DFT results

According to HSE, Cd3Zn2SeTe4 (010) (space group #44) (4.4 Å thick) has an IP of 5.77 eV.
At the r²SCAN+D4 level, CdHg3Se3S (space group #160) (remark: doubtful: it includes the strain energy of another functional's geometry) shows an enthalpy of formation of -0.35 eV/atom.
At the GGA-PBEsol level, Rb3RhClF5 (space group #8) (remark: doubtful) shows an electron band mass of 4.35 m0.
According to HISS, huntite-type TmAl3B4O12 has a calculated occupied-unoccupied gap of 5.729 eV and a max. atomic spin moment m_s of 1.984 Bohr magnetons.
At the HSE level, TaIrCo (space group #194) shows an electronic density of states near the Fermi level (within about 0.4 eV) of 0.501 states/eV per atom, a VRH shear modulus G of 151.0 GPa, a Young's modulus E in the Hill approximation of 390.2 GPa, an elastic constant C11 of 546.4 GPa, an elastic constant C12 of 253.8 GPa and an elastic constant C13 of 159.1 GPa.
According to GGA-PBEsol, TiNi5 (space group #65) has an electronic density of states near the Fermi level (within about 0.4 eV) of 1.107 states/eV per atom, a VRH shear modulus G of 93.23 GPa, a Young's modulus E in the Hill approximation of 245.1 GPa, a VRH Poisson's ratio of 0.314, a v_L (polycrystal) of 6.323 km/s and a polycrystalline transverse sound velocity of 3.290 km/s.
According to r²SCAN, LaLu2AlO6 (space group Pmn21) has an enthalpy of formation of -3.46 eV/atom.
At the GW (G₀W₀@r²SCAN) level, SnPt3S8 (space group #10) shows a calculated minimum direct band gap of 2.134 eV.
According to HSE, ScSe (11-20) (space group #187) (5.4 Å thick) has an electronic density of states near the Fermi level (within about 0.2 eV) of 0.472 states/eV per atom.
According to HSE, Cl substituting for Se in BeAg2SnSe4 (space group I-4) (1 in 16) has a calculated width of the largest electronic gap close to E_F of 0.685 eV, a calculated occupied-unoccupied gap of 0.685 eV, a net magnetic moment of the simulation cell (spin only) of 1 Bohr magnetons and a max. atomic spin moment m_s of 0.209 Bohr magnetons.
According to r²SCAN, the point defect O_{i}^0 in La2YPt2 (space group #127) (30-site supercell) has an electronic density of states near the Fermi level (within about 0.4 eV) of 0.846 states/eV per atom.
According to r²SCAN, the point defect Ti_{i}^0 in KNaTiF6 (space group #149) (27-site supercell) has a calculated width of the largest electronic gap close to E_F of 4.458 eV and a calculated occupied-unoccupied gap of 0.345 eV.
At the PBEsol+DMFT level, WMo2S6 (space group #8) shows a maximum dynamically screened moment of a d shell in the paramagnetic state of 0.021 Bohr magnetons and a max. d-shell μ_inst of 1.722 Bohr magnetons.
According to HSE12, Li6NCl3 (space group #164) has a calculated minimum direct band gap of 3.708 eV.
According to optB88-vdW, SrIrCuZn (11-20) (space group #160) (6.4 Å thick) has an electronic density of states near the Fermi level (within about 0.2 eV) of 0.532 states/eV per atom.
At the AM05 level, La6ZnIn5 (100) (space group #65) (8.2 Å thick) shows an electron work function of 2.81 eV.
According to PET-OMat-S (machine-learned potential), Ag2CdGeTe4 (space group #82) has a bulk modulus of 38 GPa.
According to r²SCAN, the point defect V_{Cu}^0 in CrPt6Cu (space group #225) (32-site supercell) has an electronic density of states near the Fermi level (within about 0.4 eV) of 1.037 states/eV per atom, a spin polarisation of the electronic states near the Fermi level of 14.66 % and a max. atomic spin moment m_s of 3.327 Bohr magnetons.
According to r²SCAN, TaRh2 (001) (space group #63) (7.8 Å thick) has a mean nearest-neighbor separation of 2.626 Å, a slab thickness between the outermost nuclei of 5.868 Å and a closest atom–atom distance of 2.577 Å.
At the HSE06+D3 level, a two-dimensional structure of CdCl2-type NiO2 (3L) shows a calculated minimum direct band gap of 2.954 eV.
At the r²SCAN level, the point defect Ga_{Fe} in LaFeCN (space group #129) (1 in every 8 substituted) shows an electronic density of states near the Fermi level (within about 0.4 eV) of 0.309 states/eV per atom, a spin polarisation of the electronic states near the Fermi level of 21.42 %, a net magnetic moment of the simulation cell (spin only) of 13.35 Bohr magnetons and a max. atomic spin moment m_s of 2.275 Bohr magnetons.
According to r²SCAN, Rb2Co2NiS4 (110) (space group #69) (9.8 Å thick) has a γ_surf of 0.77 J m⁻².
At the r²SCAN level, Ta2WMoC4 (11-20) (space group #156) (5.9 Å thick) shows a mean nearest-neighbor separation of 2.088 Å, a slab thickness between the outermost nuclei of 4.390 Å and a closest atom–atom distance of 2.009 Å.
At the TM level, the point defect P_{Mn}^0 in MnNi5P (space group #123) (28-site supercell) shows an electronic density of states near the Fermi level (within about 0.4 eV) of 0.562 states/eV per atom, a spin polarisation of the electronic states near the Fermi level of 18.89 %, a net magnetic moment of the simulation cell (spin only) of 13.92 Bohr magnetons and a max. atomic spin moment m_s of 3.643 Bohr magnetons.
At the v2-sregTM level, Au5Ag4In6 (space group #8) shows an electronic density of states near the Fermi level (within about 0.4 eV) of 0.359 states/eV per atom.
According to SOGGA, the point defect In_{Ag}^0 in La3RhAg2In3 (space group #157) (pure-element reservoirs, 27-atom supercell) (remark: doubtful: it includes the strain energy of another functional's geometry) has a formation enthalpy of -0.47 eV.
According to HSE, the point defect V_{S}^0 (site 3 of 4) in K2B2S7 (space group #2) (44-site supercell) has a calculated width of the largest electronic gap close to E_F of 3.666 eV and a calculated occupied-unoccupied gap of 3.666 eV.
At the GW (G₀W₀@r²SCAN) level, Pb3Se2Te (space group #10) shows a calculated width of the largest electronic gap close to E_F of 0.376 eV and a calculated occupied-unoccupied gap of 0.376 eV.
At the r²SCAN level, Hf4Zr2CO2 (space group C2/m) shows an average distance d_avg from Zr to the 3 nearest atoms of 2.302 Å and an average distance d_avg from Hf to the 3 nearest atoms of 2.272 Å.
According to r²SCAN+rVV10, V4CrCo (110) (space group #123) (4.1 Å thick) has an electron work function of 4.62 eV.
According to DFT-LDA, InAl3As2Sb2 (11-20) (space group #160) (10.6 Å thick) has an IP of 5.08 eV.
At the r²SCAN level, the (11-20) surface of In2Al2N3P (space group P3m1) (6.8 Å film) shows an IP of 5.06 eV.